Simulation summary

Calculations on a HfNb$_2$P(010) slab in Cmcm (9.8 Å thin film) with r²SCAN+SOC (remark: doubtful: it includes the strain energy of another functional's geometry) yield a surface energy of 2.42 J/m². Calculations on a Ru$_4$Ti$_5$W(101) slab in P4/mmm (9.0 Å thin film) with r2SCAN meta-GGA yield a surface energy of 3.04 J/m². With DFT (PBEsol), we obtain for the (100) surface of KBH4 in P42/nmc (4.6 Å film) a surface energy of 0.21 J/m². With r2SCAN meta-GGA, we obtain for an IrTaZn$_2$(100) slab in I$\bar{4}$m2 (6.3 Å thin film) a surface energy of 2.02 J/m². Calculations on an AsLa$_2$Pd(001) slab in Cmcm (6.5 Å thin film) with PET-OMat-S (machine-learned potential) yield a surface energy of 0.97 J/m². Calculations on the (11-20) surface of Cr4ZnC2P in P-6m2 (5.7 Å film) with r2SCAN meta-GGA (remark: doubtful: it includes the strain energy of another functional's geometry) yield a surface energy of 1.79 J/m². With r2SCAN meta-GGA, we obtain for a ScSnZn(010) slab in Pnma (8.6 Å thin film) a surface energy of 1.09 J/m². Calculations on a PdSSn(001) slab in P2$_1$3 (12.2 Å thin film) with r2SCAN meta-GGA yield a surface energy of 0.73 J/m². With DFT (PBEsol), we obtain for a rock-salt BaPo(110) slab (7.5 Å thin film) a surface energy of 0.56 J/m². With r2SCAN meta-GGA, we obtain for a Co$_4$NiPt(110) slab in Pmm2 (6.2 Å thin film) a surface energy of 2.05 J/m². With MACE-MPA-0 (machine-learned potential), we obtain for a CoNi$_5$Rh$_4$(100) slab in C2/m (19.1 Å thin film) a surface energy of 2.26 J/m². With HISS, we obtain for a MoNb$_2$Ni(110) slab in P4/mmm (4.5 Å thin film) (remark: doubtful: it includes the strain energy of another functional's geometry) a surface energy of 2.42 J/m².